Computed values

At the r2SCAN meta-GGA level, hexagonal CaFe6Ge6 [No. 191] shows a logarithmic volume derivative of the magnetic moment of 0.86 and an incompressibility K of 120 GPa.
At the r2SCAN+rVV10 shifted to the HSE06 gap level, monoclinic Cs3Pb2PaTe6 [No. 12] shows a n∞ of 2.68, an optical permittivity ε_opt of 7.20, an index of refraction at 589 nm of 3.19, a birefringence Δn at long wavelengths of 0.292, a birefringence value (Δn) at λ = 589 nm of 0.672 and an energy at which direct absorption first reaches 1 per micrometre of 2.22 eV.
According to HSE06 hybrid DFT, monoclinic TmP5O14 [No. 15] (remark: 4f levels left out) has a computed VBM–CBM gap of 7.49 eV.
At the HSE06 hybrid DFT level, tetragonal CaZnPF [No. 129] shows a computed VBM–CBM gap of 2.10 eV.